Simulation summary

ωB97M-V//ωB97X-D3(BJ) run on formation of PdI⁺ by gas-phase elimination of atomic I from the rearranged molecular ion PdI₂⁺ (remark: not checked against measurements; unsure, as CCSD(T) disagrees; includes a large, rough spin-orbit shift; a ground state's spin is unsure) finished: dissociation energy at 0 K = 1.54 eV
ωB97M-V//ωB97X-D3(BJ) run on gas-phase dissociation V(vinyl)Cl3⁻ → V(vinyl)Cl2 + Cl⁻ (remark: not checked against measurements; unsure, as CCSD(T) disagrees) finished: dissociation energy at 0 K = 3.07 eV